First-principles data

According to optB88-vdW//r2SCAN+rVV10, the reaction O-H* + SiH3(nBu) → O-SiH2(nBu)* + H2 (SiH3(nBu) = butylsilane) on methylated a-SiO2 slab modeling SiOCH, bearing 2.8 Si-CH3 groups and 1.4 OH groups per nm² (surface cell area 1.45 nm²) (remark: r2SCAN+rVV10 missed its lab check on barriers; one patch of a glass that a learned potential made; the slab may have a lower form) has an activation energy from the adsorbed state of 1.64 eV and a ΔETS (vs. separated reactants) of 0.81 eV.

At the HSE06-D3(BJ)//r2SCAN+rVV10 with a ωB97M-V cluster correction level, the etch step (*Si)2(*SiH)SiH + HCl(g) → (*Si)2SiHCl + *SiH2 (HCl breaking the Si-Si dimer bond; biaxially strained by +2%) on hydrogen-passivated Si(100)-2×1 surface with one hydrogen atom on each dimer atom (cell area 1.23 nm²) (remark: r2SCAN+rVV10 missed its lab check on barriers) shows an activation barrier relative to the adsorbed reactants of 1.52 eV, a transition state energy ETS referenced to the free reactants of 1.38 eV, an energy barrier for the reverse reaction of 2.44 eV and an overall reaction barrier, taken as the greatest climb from any state to one after it of 1.52 eV.